Simulation summary

Crystal  Symmetry  Case  Method  Result
Sc2Se3 (scandium(III) selenide)  Fddd, orthorhombic  (001)-plane biaxial strain: -1%  HSE06  longest distance from Se to its first shell of neighbours 2.730 Å; strain normal to the (001) plane 0.508 %
LuSe5  Cmcm, orthorhombic  -  r²SCAN+D3(BJ)  longest distance from Se to its first shell of neighbours 3.004 Å